Calculated properties

Calculations on MgSe₂Zn (#8) (T/K = 300) with r2SCAN+rVV10 yield a frequency below which phonons contribute 50% of κ_L of 43 cm⁻¹ and a frequency below which phonons contribute 90% of κ_L of 93 cm⁻¹.
With r2SCAN+rVV10, we obtain for S₃SeSn₄ (#6) (T/K = 300) a frequency below which phonons contribute 50% of κ_L of 38 cm⁻¹ and a frequency below which phonons contribute 90% of κ_L of 98 cm⁻¹.
With DFT-r2SCAN, we obtain for GeO₅SnSr (#15) (T/K = 300) a frequency below which phonons contribute 50% of κ_L of 59 cm⁻¹ and a frequency below which phonons contribute 90% of κ_L of 215 cm⁻¹.
Calculations on Gd₂Hf₂O₅S₂ (#139) (T/K = 300) with DFT-r2SCAN yield a frequency below which phonons contribute 50% of κ_L of 56 cm⁻¹ and a frequency below which phonons contribute 90% of κ_L of 187 cm⁻¹.
Calculations on Ca₂O₁₀Si₂TiZr (#2) (T/K = 600) with DFT-r2SCAN yield a frequency below which phonons contribute 50% of κ_L of 117 cm⁻¹ and a frequency below which phonons contribute 90% of κ_L of 650 cm⁻¹.
Calculations on MgMnO₃ (#62) (T/K = 300) with r2SCAN+U yield a frequency below which phonons contribute 50% of κ_L of 91 cm⁻¹ and a frequency below which phonons contribute 90% of κ_L of 332 cm⁻¹.
Calculations on ErTe₂Tl (#166) (T/K = 300) with r2SCAN+rVV10 yield a frequency below which phonons contribute 50% of κ_L of 29 cm⁻¹ and a frequency below which phonons contribute 90% of κ_L of 104 cm⁻¹.
Calculations on PdS2 (C2/m) (at 600 K) with r2SCAN+rVV10 yield a frequency below which phonons contribute 50% of κ_L of 76 cm⁻¹ and a frequency below which phonons contribute 90% of κ_L of 146 cm⁻¹.